First-principles data

Ba2YBiO2Te3 (Cm, monoclinic) by MACE-MPA-0 (machine-learned potential) → bulk modulus 32 GPa
ZrNbC2 (P-3m1, trigonal) by PBEsol → bulk modulus 276 GPa
ScP (Fm-3m), on the lattice of GaP by PBEsol → bulk modulus 148 GPa
Ca2MgTe3 (Immm, orthorhombic) by LDA → bulk modulus 48 GPa
Sc4SeS2 (R-3m, rhombohedral) by r2SCAN+rVV10 → bulk modulus 89 GPa
MgHg3S4 (P-43m, cubic) by PBEsol → bulk modulus 59 GPa
SiAs (silicon arsenide) (R3m, rhombohedral), in the SiP lattice by rVV10 → bulk modulus 66 GPa
Li2ThN2 (P-3m1, trigonal) by HSE06 → bulk modulus 124 GPa
Cd2ZnSb2 (P3m1, trigonal) by PBEsol → bulk modulus 53 GPa
Pd8Ge (I4/mmm, tetragonal) by GFN1-xTB (tight binding) (remark: doubtful: it relaxed to a cell whose proportions differ from the given one's by over 8%) → bulk modulus 137 GPa
Nb3Pt2 (I4/mmm, tetragonal) by PBEsol → bulk modulus 221 GPa
Ta7Co (Im-3m, cubic) by vdW-DF-C09 → bulk modulus 216 GPa
Sc4RhCu3 (P4/mmm, tetragonal) by MACE-MPA-0 (machine-learned potential) → bulk modulus 91 GPa
MoCr4Mg (F-43m) by HSE06 → bulk modulus 228 GPa
Ba2NiCuAs2 (P-6m2, hexagonal) by MACE-MPA-0 (machine-learned potential) → bulk modulus 52 GPa
Ti3Mo5 (P4/mmm, tetragonal) by r2SCAN → bulk modulus 195 GPa
Co3Pt5 (Pmm2, orthorhombic) by SevenNet-0 (machine-learned potential) → bulk modulus 205 GPa
Sc3PtZn2 (P-3m1, trigonal) by PET-OMat-S (machine-learned potential) → bulk modulus 93 GPa
LaSi3 (Pm-3m, cubic) by MACE-MPA-0 (machine-learned potential) → bulk modulus 83 GPa
CuTl5 (P4/mmm) by PBEsol → bulk modulus 42 GPa
SrMgPd2Hg (I-4m2, tetragonal) by r2SCAN → bulk modulus 68 GPa
NbIrCu4 (F-43m) by r2SCAN → bulk modulus 224 GPa
Y2Al3Si2 (C2/m, monoclinic) by HSE06 → bulk modulus 91 GPa
CaBi4O6Br2 (I4/mmm, tetragonal) by HSE06+D3(BJ) → bulk modulus 58 GPa